Cl occupying the Ru sublattice at the Σ9 (221)[11̄0] symmetric tilt boundary of CsCl-structured RuAl (segregant areal density 1.25 nm^-2) was studied in r2SCAN, where its closest Cl-Al approach equals 2.37 angstrom, its closest Cl-Ru approach equals 2.38 angstrom, its chlorine solute charge by Bader partitioning equals -0.87 e and its Δδ_n (normal expansion, relative to clean GB) equals 0.11 angstrom.

Within r2SCAN, the bound Cl–vacancy pair, with the vacancy on the Cu site, in CuAl₂ [I4/mcm] (Cl with 4 Al and 2 Cu neighbors, one Al having left its site to become an antisite on the Cu sublattice) is found to have a d_min(Cl-Al) of 2.37 angstrom, a d_min(Cl-Cu) of 2.86 angstrom and a d(Cl–V_Al) with the vacancy at the nearest ideal Al site of 1.33 angstrom.

Within r2SCAN, Cl occupying the Ni sublattice at the Σ9 (221)[11̄0] symmetric tilt boundary of CsCl-structured NiAl (segregant areal density 4.06 nm^-2) (remark: a lower structure may exist; the solute changed the boundary's structure) is found to have a closest Cl-Al approach of 2.45 angstrom, a closest Cl-Ni approach of 2.57 angstrom, a chlorine solute charge by Bader partitioning of -0.98 e and a Δδ_n (normal expansion, relative to clean GB) of 0.83 angstrom.

Interstitial Cl in TiAl3 [I4/mmm] (most stable site, Cl next to 3 Al and 2 Ti, host Al displaced off the lattice sites) was studied in r2SCAN, where its d_min(Cl-Al) equals 2.09 angstrom, its d_min(Cl-Ti) equals 2.29 angstrom and its d(Cl–V_Al) with the vacancy at the nearest ideal Al site equals 1.37 angstrom.